{"formula": "dimerized Ge(100) (2×1) with a single Cl chemisorbed on every dimer atom", "case": "recoil ejection of GeCl from the surface, kick 50° from the outward normal at a random open azimuth to the group GeCl as a whole, which has 3 Ge-Ge bonds to the surface and whose Ge lies 2.03 Å below the highest atom, 1.28 nm² cell at 0 K, one trajectory after a recoil of 10.4 eV", "xc": "r2SCAN molecular dynamics", "attractive force drawing GeCl back to the surface after 148.96 fs [eV/Å]": 0.90, "attractive force drawing GeCl back to the surface after 174.03 fs [eV/Å]": 1.32, "attractive force drawing GeCl back to the surface after 203.47 fs [eV/Å]": 1.35, "attractive force drawing GeCl back to the surface after 243.37 fs [eV/Å]": 0.51, "attractive force drawing GeCl back to the surface after 288.73 fs [eV/Å]": 0.18}